Calculated properties

At the DD-PBE0 on HSE06 geometries level, Sr on Al's site in wurtzite AlN (P63mc) (charge 0, spin 1/2, about Cs symmetry, nucleus: Al with 4 N at 1.87 to 1.90 Å, 4.48 Å from the atom with the most spin, mean of 2 alike) (remark: the isotropic part lacks core polarization) shows an isotropic ²⁷Al HFCC of 4.15 MHz and a ²⁷Al dipolar hyperfine coupling b (A_∥ = a_iso + 2b) of 1.68 MHz. According to HSE06, a C–Mg defect pair (C_O–Mg_Al) in alpha-Al₂O₃ (charge -1, spin 1, about C1 symmetry, nucleus: Al with 5 O at 1.85 to 1.99 Å and 1 C at 2.07 Å, 2.07 Å from the atom with the most spin) (remark: the isotropic part lacks core polarization) has an isotropic ²⁷Al HFCC of 38.4 MHz and a ²⁷Al dipolar hyperfine coupling b (A_∥ = a_iso + 2b) of 6.27 MHz.